According to ωB97X-V, the TS of the ligand exchange WH(O)Cl₃(g) + AlH₃(g) → WH₂(O)Cl₂(g) + AlH₂Cl(g) (singlet path) has a Al-Cl distance (forming bond) of 3.48 Å and a Al-Cl Mayer bond order (forming bond) of 0.03.